Relaxed structures from a DFT study of an O vacancy holding one H in amorphous In-Sn-Zn oxide (In:Sn:Zn = 1:1:1)

They can include metastable forms and reference structures, such as a clean host or a free molecule. Learned potentials proposed many of the starting structures, and made any amorphous part.

A periodic cell (HIn20O89Sn20Zn20, charge +1), relaxed in r2SCAN:
150
Lattice="12.3574 0 0 0 12.3574 0 0 0 12.3574" pbc="T T T"
O 9.51 5.631 0.007
Zn 6.465 9.136 0.031
In 10.305 7.663 0.128
O 11.655 1.069 0.217
O 0.087 7.47 0.151
O 11.762 3.969 0.361
O 10.732 9.747 0.391
O 1.787 9.942 0.747
Zn 5.956 0.518 0.832
In 0.747 5.579 0.791
O 8.272 8.847 0.837
O 4.115 0.199 0.945
O 7.079 2.023 1.062
Sn 9.179 10.814 1.107
O 7.116 11.263 1.319
O 6.685 6.498 1.391
Sn 4.57 6.744 1.45
O 2.44 6.976 1.405
O 4.92 8.846 1.463
Zn 12.293 9.811 1.468
In 3.664 10.614 1.487
O 1.203 2.018 1.641
Zn 6.57 4.284 1.627
O 4.562 4.594 1.675
O 9.75 0.31 1.9
Zn 2.849 1.153 2.161
O 9.851 7.075 2.216
Sn 11.743 1.066 2.257
Sn 8.582 1.89 2.338
O 10.444 2.716 2.53
Sn 7.922 7.632 2.484
O 12.153 11.481 2.527
In 10.276 4.861 2.647
O 8.165 3.903 2.712
O 12.303 5.673 2.687
O 2.589 11.726 3.023
O 0.109 8.647 3.122
O 9.084 10.366 3.137
Zn 3.766 4.1 3.332
Sn 7.089 10.98 3.335
O 4.667 6.846 3.445
O 5.073 10.918 3.362
In 1.576 7.055 3.505
O 7.41 0.686 3.58
O 6.913 8.939 3.569
Zn 11.022 7.515 3.761
O 3.3 2.204 3.911
In 4.827 8.848 3.871
In 1.085 10.531 3.896
O 7.838 6.299 3.981
O 2.652 8.953 4.043
O 12.15 1.495 4.195
O 5.696 4.009 4.34
O 2.562 5.265 4.268
Zn 3.833 11.975 4.487
Zn 5.912 5.935 4.612
Zn 7.697 3.807 4.664
O 10.355 5.747 4.67
H 8.807 2.42 4.867
In 9.829 10.395 5.096
In 1.489 2.006 5.231
O 9.97 8.305 5.387
O 11.941 10.329 5.399
O 7.473 10.949 5.392
O 0.707 6.847 5.542
Zn 10.827 1.604 5.572
In 4.728 2.682 5.648
In 7.768 0.784 5.66
O 2.049 11.766 5.71
O 9.708 0 5.85
Zn 11.831 5.23 5.763
Sn 8.669 6.66 5.826
O 6.592 7.037 6.05
Zn 2.806 8.912 5.992
O 4.805 9.381 5.977
O 4.978 12.335 5.987
O 0.9 3.893 6.136
O 8.167 4.748 6.265
Sn 2.391 5.447 6.277
O 3.575 7.103 6.317
Zn 12.048 8.383 6.356
O 3.006 1.943 6.629
O 6.57 2.196 6.563
O 0.047 1.1 6.857
Sn 6.061 10.741 6.873
O 4.068 4.328 6.964
Sn 0.47 11.377 6.977
O 1.385 9.41 7.127
O 10.077 2.313 7.339
Sn 5.221 7.709 7.326
In 3.337 0.083 7.499
O 11.061 4.905 7.556
Zn 10.079 0.188 7.81
O 9.065 7.04 7.826
O 11.133 10.895 7.904
O 7.269 12.053 7.913
In 12.02 2.976 8.039
In 8.723 3.81 7.979
O 6.573 9.11 8.004
O 1.695 6.022 8.095
O 11.828 7.988 8.326
O 4.704 11.126 8.341
Zn 3.174 3.001 8.373
In 6.167 1.437 8.531
Zn 5.358 4.641 8.594
O 1.631 11.846 8.566
In 1.673 8.086 8.743
O 5.792 6.48 8.798
O 3.853 8.496 8.752
Sn 10.729 6.367 8.922
O 4.157 1.432 8.984
O 1.405 3.28 9.051
O 6.878 3.372 9.08
In 7.975 8.135 9.298
O 9.24 0.634 9.427
O 8.923 10.002 9.453
O 9.347 4.908 9.655
In 11.033 9.7 9.674
O 3.732 4.467 9.78
Sn 1.71 5.058 9.898
Sn 4.46 10.039 9.975
Sn 7.832 11.547 10.013
O 11.531 2.516 10.329
O 11.968 5.359 10.256
O 10.076 7.787 10.35
Zn 4.952 7.149 10.433
O 1.012 9.506 10.373
O 6.645 0.721 10.485
O 1.994 6.935 10.523
Sn 1.304 11.575 10.523
O 11.663 11.648 10.521
O 6.28 10.339 10.79
O 3.301 11.412 10.822
Zn 3.826 0.958 11.007
O 6.897 7.63 11.009
Sn 10.367 0.879 11.062
O 1.803 1.089 11.162
Sn 10.42 4.184 11.215
In 7.11 2.616 11.291
O 3.875 8.775 11.41
O 9.221 2.567 11.626
O 4.935 2.276 11.741
O 8.996 11.823 11.719
O 1.916 4.199 11.871
In 4.285 4.176 11.855
Zn 7.603 6.058 11.889
O 4.316 6.23 11.928
Sn 0.688 2.473 12.045
O 6.572 4.463 11.976
Sn 1.927 8.29 11.988

A periodic cell (HIn20O89Sn20Zn20, charge +1), relaxed in HSE06:
150
Lattice="12.3574 0 0 0 12.3574 0 0 0 12.3574" pbc="T T T"
Zn 6.473 9.12 0.013
O 0.088 7.466 0.146
In 10.31 7.664 0.123
O 11.631 1.084 0.222
O 11.755 3.975 0.343
O 10.712 9.737 0.44
In 0.734 5.579 0.779
O 1.793 9.919 0.764
Zn 5.954 0.518 0.875
O 8.262 8.851 0.853
O 4.118 0.184 0.968
O 7.104 2.011 1.059
Sn 9.168 10.821 1.119
O 7.129 11.27 1.344
O 6.682 6.505 1.379
Sn 4.565 6.752 1.44
O 2.438 6.967 1.396
O 4.906 8.846 1.454
Zn 12.295 9.835 1.479
In 3.656 10.608 1.494
O 1.187 1.999 1.624
Zn 6.583 4.305 1.618
O 4.565 4.611 1.669
O 9.752 0.314 1.914
Zn 2.834 1.141 2.178
O 9.834 7.048 2.204
Sn 11.74 1.072 2.256
Sn 8.58 1.883 2.354
O 10.433 2.717 2.529
Sn 7.916 7.621 2.475
O 12.168 11.5 2.55
O 8.161 3.888 2.728
In 10.291 4.849 2.694
O 12.305 5.668 2.674
O 2.593 11.705 3.032
O 0.111 8.648 3.134
O 9.082 10.385 3.151
Zn 3.764 4.13 3.331
Sn 7.092 10.967 3.346
O 4.684 6.86 3.425
O 5.083 10.902 3.364
In 1.568 7.061 3.498
O 7.412 0.677 3.579
O 6.916 8.934 3.551
Zn 10.999 7.527 3.747
O 3.277 2.242 3.909
In 4.831 8.846 3.866
In 1.088 10.523 3.908
O 7.839 6.313 3.987
O 2.654 8.946 4.052
O 12.156 1.531 4.184
O 2.567 5.304 4.277
O 5.676 4.022 4.367
Zn 3.828 11.922 4.506
Zn 5.911 5.953 4.613
Zn 7.673 3.809 4.676
O 10.359 5.755 4.672
H 8.797 2.391 4.877
In 9.836 10.392 5.093
In 1.483 2.047 5.222
O 9.944 8.309 5.375
O 11.942 10.325 5.41
O 7.456 10.953 5.397
O 0.721 6.859 5.546
Zn 10.834 1.574 5.573
In 4.704 2.689 5.646
In 7.759 0.77 5.651
O 2.052 11.719 5.716
Zn 11.842 5.26 5.775
Sn 8.666 6.664 5.828
O 9.695 12.343 5.861
Zn 2.821 8.898 6.001
O 4.825 9.361 5.975
O 4.965 12.293 6
O 0.918 3.912 6.128
O 6.606 7.026 6.068
O 8.199 4.749 6.265
Sn 2.394 5.463 6.281
O 3.598 7.094 6.333
Zn 12.075 8.391 6.375
O 6.535 2.159 6.538
O 2.999 1.911 6.606
O 0.045 1.093 6.846
Sn 6.056 10.732 6.882
O 4.035 4.308 6.966
Sn 0.484 11.374 6.974
O 1.402 9.405 7.146
Sn 5.235 7.708 7.333
O 10.089 2.328 7.352
In 3.345 0.071 7.495
O 11.091 4.924 7.561
Zn 10.1 0.186 7.813
O 9.078 7.05 7.824
O 11.166 10.899 7.916
O 7.249 12.042 7.929
In 12.012 2.99 8.035
In 8.726 3.813 7.978
O 6.587 9.103 7.992
O 1.718 6.032 8.102
O 11.839 7.986 8.336
O 4.687 11.097 8.338
Zn 3.148 2.987 8.358
In 6.17 1.436 8.522
Zn 5.339 4.631 8.597
O 1.632 11.861 8.555
O 5.769 6.465 8.786
In 1.685 8.087 8.759
O 3.874 8.492 8.772
Sn 10.736 6.374 8.924
O 4.163 1.431 8.961
O 1.387 3.299 9.034
O 6.882 3.362 9.053
In 7.996 8.156 9.286
O 9.258 0.608 9.432
O 8.927 10.016 9.46
O 9.372 4.902 9.63
In 11.038 9.705 9.665
O 3.715 4.451 9.79
Sn 1.708 5.059 9.898
Sn 4.452 10.048 9.987
Sn 7.835 11.554 10.018
O 11.97 5.36 10.247
O 11.537 2.511 10.339
O 10.095 7.808 10.343
Zn 4.934 7.16 10.413
O 1.024 9.515 10.376
O 6.662 0.734 10.466
O 1.988 6.933 10.531
Sn 1.301 11.584 10.499
O 11.669 11.639 10.541
O 6.274 10.35 10.784
O 3.288 11.422 10.807
Zn 3.81 0.976 10.993
O 6.906 7.637 10.973
Sn 10.364 0.88 11.063
O 1.78 1.089 11.158
Sn 10.421 4.188 11.202
In 7.106 2.607 11.298
O 3.855 8.786 11.408
O 9.218 2.576 11.577
O 4.927 2.284 11.741
O 8.999 11.823 11.726
O 1.895 4.197 11.865
In 4.29 4.183 11.855
Zn 7.595 6.059 11.862
O 4.342 6.23 11.925
Sn 0.669 2.472 12.041
O 6.579 4.452 11.969
Sn 1.922 8.29 11.991
O 9.51 5.657 12.302

A periodic cell (HIn20O89Sn20Zn20, charge -1), relaxed in r2SCAN:
150
Lattice="12.3574 0 0 0 12.3574 0 0 0 12.3574" pbc="T T T"
In 10.278 7.689 0.131
Zn 6.503 9.215 0.11
O 11.663 1.053 0.223
O 0.099 7.543 0.195
O 11.771 3.988 0.364
O 10.708 9.76 0.389
In 0.764 5.61 0.74
O 1.861 9.92 0.778
O 8.3 8.788 0.877
O 4.229 0.211 1.087
O 7.176 2.116 1.239
Sn 9.195 10.837 1.183
O 7.097 11.101 1.34
Zn 6.051 0.57 1.432
O 6.7 6.442 1.388
Sn 4.597 6.722 1.442
O 2.461 6.981 1.397
O 4.933 8.802 1.438
Zn 12.315 9.694 1.412
O 1.236 2.009 1.621
Zn 6.638 4.251 1.591
In 3.702 10.621 1.56
O 4.601 4.584 1.653
O 9.729 0.326 2.012
Zn 2.884 1.179 2.193
O 9.884 7.074 2.238
Sn 11.783 1.011 2.255
O 12.16 11.401 2.372
Sn 7.936 7.553 2.49
Sn 8.661 1.976 2.642
O 10.601 2.712 2.56
O 8.359 4.106 2.621
In 10.415 4.867 2.669
O 0.039 5.636 2.664
O 0.084 8.649 3.139
O 2.583 11.763 3.072
O 9.073 10.316 3.192
Zn 3.788 4.164 3.316
O 6.879 0.463 3.419
O 4.676 6.784 3.44
O 4.994 10.741 3.402
Sn 7.036 10.802 3.378
In 1.531 7.061 3.524
O 6.879 8.803 3.622
Zn 10.957 7.634 3.819
O 3.321 2.292 3.892
In 1.034 10.588 3.862
O 7.804 6.287 4.049
In 4.754 8.74 3.956
O 2.6 8.952 4.079
O 0.038 1.119 4.167
O 5.714 4.044 4.32
O 2.572 5.306 4.252
Zn 7.735 4.04 4.505
Zn 3.84 11.894 4.539
Zn 5.863 5.949 4.711
O 10.37 5.896 4.677
In 1.506 2.124 5.185
H 10.979 3.347 5.201
In 9.808 10.505 5.172
In 7.772 0.983 5.278
O 11.923 10.423 5.367
O 7.544 10.968 5.416
Zn 10.947 1.753 5.469
O 9.956 8.392 5.476
In 4.753 2.696 5.625
O 0.68 6.803 5.558
O 9.707 0.206 5.735
Zn 11.754 5.048 5.719
O 2.153 11.573 5.811
Sn 8.691 6.68 5.861
Zn 2.782 9.087 6.044
O 4.832 9.424 6.01
O 4.997 12.321 6
O 6.585 7.003 6.142
O 1.01 3.941 6.159
O 8.264 4.714 6.217
Sn 2.376 5.519 6.261
O 3.571 7.18 6.269
Zn 12.03 8.339 6.365
O 6.592 2.16 6.515
O 3.029 1.917 6.583
O 0.089 1.149 6.829
O 4.072 4.354 6.932
Sn 6.129 10.794 6.895
Sn 0.439 11.426 6.968
O 1.271 9.396 7.143
Sn 5.183 7.763 7.352
In 3.349 0.079 7.508
O 10.033 2.301 7.575
O 11.1 4.92 7.586
Zn 9.922 0.278 7.737
O 11.048 10.973 7.845
O 9.05 7.026 7.856
In 8.681 3.81 8.006
O 6.569 9.124 8.038
O 7.326 12.021 7.995
In 11.982 2.958 8.065
O 1.74 6.068 8.112
Zn 3.162 3 8.318
O 11.8 8.007 8.36
O 4.764 11.186 8.374
In 6.207 1.438 8.492
Zn 5.335 4.656 8.575
O 1.623 11.848 8.575
O 3.777 8.623 8.668
O 5.704 6.516 8.824
In 1.651 8.113 8.77
Sn 10.731 6.364 8.948
O 4.177 1.459 8.972
O 1.398 3.287 9.021
O 6.83 3.401 9.033
In 7.98 8.144 9.323
O 9.257 0.555 9.483
O 8.916 9.997 9.505
In 11.008 9.741 9.628
O 9.348 4.923 9.669
O 3.722 4.447 9.766
Sn 1.718 5.054 9.882
Sn 4.484 10.056 9.966
Sn 7.821 11.549 10.063
O 11.981 5.364 10.28
O 11.565 2.51 10.374
O 10.078 7.795 10.355
O 1.072 9.52 10.406
O 6.623 0.738 10.454
O 1.965 6.93 10.546
Zn 5.024 7.167 10.502
Sn 1.332 11.587 10.536
O 11.685 11.632 10.52
O 6.297 10.317 10.806
O 3.338 11.416 10.858
Zn 3.911 0.942 11.017
O 6.937 7.62 11.038
Sn 10.37 0.866 11.082
O 1.839 1.092 11.173
Sn 10.418 4.177 11.224
O 3.923 8.733 11.347
In 7.089 2.512 11.428
O 9.217 2.562 11.582
O 4.929 2.274 11.825
In 4.296 4.168 11.833
O 8.975 11.848 11.793
O 1.921 4.201 11.855
O 6.592 4.436 11.929
Zn 7.637 6.023 11.871
O 4.303 6.212 11.925
Sn 1.991 8.29 11.998
Sn 0.696 2.471 12.051
O 9.534 5.655 12.342

A periodic cell (HIn20O89Sn20Zn20, charge -1), relaxed in HSE06:
150
Lattice="12.3574 0 0 0 12.3574 0 0 0 12.3574" pbc="T T T"
In 10.279 7.701 0.134
Zn 6.511 9.198 0.095
O 11.661 1.058 0.218
O 0.099 7.543 0.183
O 11.783 3.99 0.335
O 10.685 9.761 0.458
In 0.759 5.615 0.709
O 1.878 9.894 0.796
O 8.291 8.779 0.889
O 4.241 0.186 1.13
Sn 9.183 10.858 1.21
O 7.196 2.104 1.3
O 6.703 6.427 1.378
Sn 4.597 6.726 1.421
O 2.466 6.973 1.369
O 4.936 8.786 1.396
Zn 12.326 9.727 1.424
O 7.117 11.101 1.38
Zn 6.051 0.559 1.538
O 1.239 1.989 1.593
Zn 6.647 4.267 1.597
O 4.602 4.595 1.641
In 3.705 10.603 1.577
O 9.748 0.341 2.021
Sn 11.801 1.022 2.246
Zn 2.881 1.162 2.207
O 9.871 7.066 2.234
O 12.193 11.427 2.397
O 10.633 2.734 2.537
Sn 7.927 7.534 2.476
O 8.394 4.123 2.626
O 0.049 5.643 2.633
Sn 8.717 2.011 2.667
In 10.439 4.881 2.709
O 2.589 11.743 3.091
O 0.086 8.656 3.151
O 9.061 10.346 3.215
Zn 3.782 4.193 3.307
O 4.695 6.781 3.412
O 4.977 10.665 3.397
Sn 7.019 10.764 3.403
O 6.738 0.388 3.489
In 1.514 7.065 3.514
O 6.874 8.776 3.606
Zn 10.931 7.662 3.811
O 3.31 2.329 3.891
In 1.04 10.582 3.885
In 4.746 8.703 3.988
O 7.809 6.3 4.059
O 2.595 8.931 4.095
O 0.045 1.175 4.153
O 2.576 5.348 4.25
O 5.718 4.059 4.331
Zn 7.737 4.107 4.494
Zn 3.858 11.839 4.542
O 10.377 5.914 4.68
Zn 5.856 5.966 4.722
In 7.761 0.978 5.213
In 1.511 2.144 5.183
H 10.91 3.349 5.212
In 9.796 10.513 5.182
O 11.91 10.436 5.374
O 7.539 10.928 5.436
Zn 10.95 1.74 5.46
O 9.938 8.402 5.477
In 4.741 2.704 5.607
O 0.687 6.814 5.561
O 9.674 0.209 5.74
Zn 11.757 5.076 5.741
O 2.13 11.56 5.812
Sn 8.69 6.7 5.867
O 4.84 9.406 6.021
O 4.976 12.263 6.018
O 1.018 3.957 6.13
Zn 2.779 9.056 6.059
O 8.288 4.739 6.217
O 6.596 7.014 6.151
Sn 2.372 5.53 6.254
O 3.598 7.163 6.268
Zn 12.041 8.343 6.385
O 6.564 2.103 6.456
O 3.032 1.89 6.56
O 0.064 1.147 6.831
O 4.039 4.338 6.911
Sn 6.129 10.787 6.912
Sn 0.438 11.431 6.965
O 1.274 9.395 7.16
Sn 5.189 7.77 7.358
In 3.357 0.064 7.496
O 10.022 2.324 7.614
O 11.119 4.94 7.601
Zn 9.934 0.299 7.734
O 11.064 10.981 7.85
O 9.063 7.037 7.86
In 8.684 3.84 8.003
O 6.574 9.119 8.041
O 7.3 12.014 8.025
In 11.96 2.965 8.073
O 1.763 6.078 8.111
Zn 3.14 2.984 8.296
O 11.805 8.009 8.375
O 4.747 11.16 8.376
In 6.227 1.457 8.474
Zn 5.309 4.657 8.547
O 1.622 11.861 8.559
O 3.783 8.622 8.673
O 5.674 6.508 8.806
In 1.659 8.114 8.784
O 4.197 1.458 8.937
O 6.821 3.422 8.936
O 1.379 3.307 8.991
Sn 10.738 6.373 8.963
In 7.995 8.16 9.317
O 9.285 0.516 9.493
O 8.911 10.005 9.516
In 10.998 9.752 9.609
O 9.368 4.925 9.662
O 3.709 4.426 9.763
Sn 1.721 5.053 9.872
Sn 4.474 10.061 9.973
Sn 7.821 11.556 10.069
O 11.985 5.362 10.27
O 6.658 0.771 10.435
O 11.562 2.505 10.378
O 10.095 7.818 10.357
O 1.105 9.526 10.409
Zn 5.018 7.175 10.485
Sn 1.333 11.59 10.509
O 11.694 11.608 10.539
O 1.959 6.922 10.551
O 6.289 10.331 10.804
O 3.328 11.427 10.842
Zn 3.899 0.963 10.973
O 6.949 7.609 11.006
Sn 10.371 0.86 11.089
O 1.819 1.094 11.147
Sn 10.42 4.175 11.219
O 3.907 8.729 11.328
In 7.094 2.46 11.517
O 9.223 2.558 11.57
O 4.918 2.268 11.831
O 1.912 4.196 11.837
In 4.312 4.164 11.821
Zn 7.638 6.005 11.846
O 8.974 11.85 11.806
O 6.615 4.398 11.93
O 4.342 6.196 11.913
Sn 0.692 2.47 12.038
Sn 1.988 8.29 11.995
O 9.546 5.675 12.302

A periodic cell (HIn20O89Sn20Zn20, charge +1), relaxed in r2SCAN:
150
Lattice="12.3574 0 0 0 12.3574 0 0 0 12.3574" pbc="T T T"
Zn 6.463 9.127 0.008
O 0.09 7.539 0.131
In 10.307 7.747 0.094
O 11.604 1.084 0.236
O 11.753 4.02 0.376
O 10.712 9.832 0.389
In 0.801 5.635 0.687
O 1.804 9.989 0.727
O 8.274 8.909 0.794
O 4.172 0.236 1.042
Zn 6.007 0.638 1.17
Sn 9.17 10.907 1.163
O 7.158 2.168 1.311
O 6.689 6.559 1.316
Sn 4.595 6.746 1.394
O 2.463 7.01 1.359
O 4.917 8.841 1.435
Zn 12.295 9.85 1.434
O 7.096 11.279 1.359
Zn 6.561 4.189 1.538
In 3.684 10.633 1.512
O 4.58 4.585 1.629
O 1.164 2.026 1.664
O 9.656 0.38 2.085
Zn 2.808 1.155 2.178
O 9.886 7.147 2.167
Sn 11.661 1.093 2.273
Sn 7.95 7.669 2.405
O 8.316 4.397 2.456
In 10.458 4.894 2.45
O 12.121 11.505 2.508
O 10.446 2.784 2.561
O 0.052 5.699 2.605
Sn 8.534 1.972 2.82
O 2.569 11.738 3.05
H 8.104 5.124 3.14
O 0.105 8.672 3.096
O 9.058 10.281 3.146
Zn 3.752 4.142 3.279
O 4.664 6.77 3.4
O 5.007 10.8 3.382
Sn 7.036 10.85 3.356
In 1.565 7.06 3.475
O 6.864 8.845 3.553
O 7.133 0.488 3.671
Zn 11 7.574 3.743
O 3.274 2.257 3.894
O 7.838 6.335 3.927
In 4.775 8.753 3.874
In 1.054 10.538 3.875
O 2.624 8.927 4.049
O 12.15 1.468 4.203
O 2.543 5.26 4.246
O 5.732 3.981 4.292
Zn 3.833 11.892 4.523
O 10.384 5.782 4.587
Zn 5.943 5.895 4.572
Zn 7.587 3.429 4.89
In 9.807 10.382 5.111
In 1.49 2.024 5.203
O 9.991 8.294 5.401
O 11.932 10.355 5.395
O 7.495 10.739 5.443
O 0.711 6.835 5.532
Zn 10.861 1.525 5.592
In 4.68 2.695 5.592
In 7.581 0.568 5.709
Zn 11.811 5.226 5.716
O 2.105 11.694 5.744
O 9.618 0.026 5.81
Sn 8.709 6.601 5.782
O 6.617 6.943 6.048
Zn 2.796 8.902 6
O 4.805 9.313 5.98
O 5.043 12.275 5.989
O 0.884 3.886 6.116
O 8.258 4.658 6.185
Sn 2.369 5.446 6.252
O 3.575 7.079 6.285
Zn 12.042 8.368 6.343
O 6.582 2.228 6.461
O 3.013 1.9 6.604
O 0.078 1.077 6.847
O 4.047 4.309 6.931
Sn 6.054 10.642 6.902
Sn 0.492 11.36 6.986
O 1.372 9.392 7.131
O 10.092 2.303 7.311
Sn 5.225 7.636 7.308
In 3.361 0.063 7.506
O 11.067 4.904 7.529
Zn 10.041 0.18 7.779
O 9.071 7.001 7.793
O 11.123 10.909 7.88
O 7.245 12.059 7.861
In 12.035 2.977 7.998
In 8.758 3.823 7.98
O 6.566 9.037 8.022
O 1.705 6.018 8.084
Zn 3.178 2.968 8.348
O 11.838 7.993 8.316
O 4.698 11.081 8.34
In 6.189 1.46 8.506
Zn 5.365 4.593 8.57
O 1.649 11.842 8.581
O 3.863 8.455 8.748
O 5.791 6.421 8.779
In 1.68 8.074 8.75
Sn 10.748 6.373 8.899
O 4.183 1.42 8.985
O 1.411 3.269 9.012
O 6.902 3.369 9.026
In 8.013 8.123 9.285
O 9.24 0.614 9.413
O 8.918 10.023 9.442
O 9.366 4.934 9.636
In 11.04 9.729 9.655
O 3.738 4.423 9.755
Sn 1.724 5.04 9.872
Sn 4.462 10.013 9.977
Sn 7.836 11.55 10.053
O 11.985 5.36 10.235
O 11.566 2.528 10.347
O 10.089 7.819 10.312
O 6.652 0.735 10.443
Zn 4.982 7.124 10.404
O 1.037 9.522 10.364
O 1.97 6.918 10.536
Sn 1.33 11.591 10.543
O 11.682 11.669 10.509
O 6.284 10.334 10.777
O 3.334 11.409 10.845
Sn 10.373 0.9 11.038
O 6.912 7.617 10.975
Zn 3.896 0.925 11.072
O 1.834 1.088 11.218
Sn 10.432 4.207 11.197
In 7.135 2.554 11.371
O 3.886 8.751 11.397
O 9.225 2.591 11.537
O 4.988 2.254 11.819
O 1.914 4.179 11.842
In 4.306 4.154 11.814
O 8.984 11.892 11.755
O 6.586 4.45 11.898
Zn 7.63 6.045 11.873
O 4.315 6.204 11.883
Sn 1.943 8.325 11.976
Sn 0.675 2.467 12.075
O 9.557 5.696 12.307

A periodic cell (HIn20O89Sn20Zn20, charge +1), relaxed in HSE06:
150
Lattice="12.3574 0 0 0 12.3574 0 0 0 12.3574" pbc="T T T"
O 0.093 7.535 0.123
In 10.314 7.746 0.093
O 11.589 1.091 0.241
O 11.747 4.025 0.363
O 10.696 9.822 0.437
In 0.787 5.635 0.674
O 8.267 8.905 0.807
O 1.821 9.96 0.75
O 4.182 0.221 1.081
Sn 9.165 10.907 1.179
Zn 6.016 0.612 1.255
O 7.163 2.159 1.33
O 6.686 6.557 1.304
O 2.462 6.999 1.347
Sn 4.591 6.751 1.384
O 4.904 8.835 1.418
Zn 12.303 9.875 1.439
O 7.113 11.265 1.382
Zn 6.574 4.206 1.533
In 3.681 10.625 1.533
O 1.153 2.009 1.645
O 4.584 4.599 1.62
O 9.662 0.377 2.099
Zn 2.799 1.145 2.195
O 9.877 7.135 2.157
Sn 11.664 1.099 2.272
Sn 7.945 7.649 2.391
O 8.336 4.421 2.45
In 10.475 4.883 2.513
O 12.144 11.525 2.524
O 10.445 2.781 2.551
O 0.057 5.698 2.592
Sn 8.543 1.963 2.835
H 8.116 5.13 3.132
O 0.108 8.676 3.108
O 2.572 11.721 3.069
O 9.06 10.292 3.163
Zn 3.753 4.177 3.277
O 4.681 6.774 3.382
O 5.014 10.769 3.384
Sn 7.041 10.82 3.368
In 1.556 7.066 3.47
O 6.863 8.828 3.53
O 7.118 0.453 3.666
Zn 10.977 7.595 3.733
O 3.253 2.299 3.889
O 7.85 6.351 3.937
In 4.776 8.739 3.88
In 1.055 10.528 3.885
O 2.627 8.915 4.057
O 12.156 1.509 4.192
O 5.716 3.993 4.31
O 2.544 5.296 4.255
Zn 3.837 11.838 4.542
O 10.388 5.792 4.59
Zn 5.955 5.909 4.57
Zn 7.569 3.429 4.901
In 9.806 10.384 5.116
In 1.484 2.076 5.187
O 9.984 8.3 5.406
O 11.928 10.372 5.399
O 0.719 6.848 5.535
O 7.489 10.718 5.452
Zn 10.867 1.491 5.588
In 4.659 2.709 5.586
In 7.547 0.538 5.696
Zn 11.819 5.263 5.733
O 9.592 0.022 5.819
Sn 8.708 6.606 5.788
O 2.13 11.62 5.767
Zn 2.799 8.904 6.012
O 4.82 9.301 5.982
O 5.053 12.24 5.995
O 0.895 3.908 6.113
O 6.628 6.937 6.065
O 8.285 4.661 6.182
Sn 2.369 5.469 6.254
O 3.588 7.079 6.298
O 6.558 2.202 6.423
Zn 12.048 8.373 6.363
O 3.007 1.866 6.569
O 0.085 1.067 6.827
O 4.007 4.292 6.926
Sn 6.055 10.632 6.916
Sn 0.505 11.358 6.982
O 1.365 9.38 7.148
O 10.109 2.317 7.322
Sn 5.23 7.641 7.31
In 3.372 0.052 7.496
O 11.088 4.927 7.534
Zn 10.048 0.181 7.782
O 9.079 7.007 7.796
O 11.149 10.918 7.888
O 7.234 12.061 7.861
In 12.031 2.997 7.976
In 8.76 3.826 7.975
O 6.573 9.03 8.018
O 1.722 6.027 8.09
Zn 3.148 2.955 8.329
O 11.84 7.989 8.333
O 4.694 11.071 8.34
In 6.2 1.467 8.495
Zn 5.343 4.588 8.565
O 1.653 11.853 8.568
O 3.867 8.475 8.748
O 5.748 6.416 8.767
In 1.685 8.076 8.765
O 4.194 1.424 8.948
Sn 10.75 6.376 8.909
O 1.389 3.286 8.995
O 6.898 3.374 8.966
In 8.03 8.145 9.278
O 9.258 0.589 9.426
O 8.917 10.038 9.445
O 9.39 4.917 9.617
In 11.04 9.735 9.641
O 3.717 4.406 9.761
Sn 1.719 5.041 9.871
Sn 4.454 10.026 9.981
Sn 7.841 11.558 10.066
O 11.983 5.36 10.23
O 10.1 7.842 10.309
O 6.675 0.752 10.424
O 11.565 2.525 10.369
Zn 4.966 7.141 10.391
O 1.054 9.532 10.371
O 1.968 6.916 10.54
Sn 1.326 11.599 10.516
O 11.686 11.657 10.526
O 6.279 10.348 10.768
O 3.321 11.421 10.827
O 6.918 7.621 10.942
Zn 3.877 0.944 11.048
Sn 10.372 0.9 11.047
O 1.808 1.087 11.209
Sn 10.429 4.207 11.195
In 7.129 2.522 11.423
O 3.873 8.756 11.381
O 9.219 2.591 11.513
O 4.971 2.261 11.807
O 1.891 4.18 11.833
In 4.314 4.162 11.808
Zn 7.62 6.04 11.847
O 8.986 11.889 11.767
O 6.595 4.428 11.89
O 4.34 6.202 11.879
Sn 1.945 8.322 11.978
Sn 0.657 2.468 12.069
O 9.552 5.722 12.247
Zn 6.47 9.116 12.351
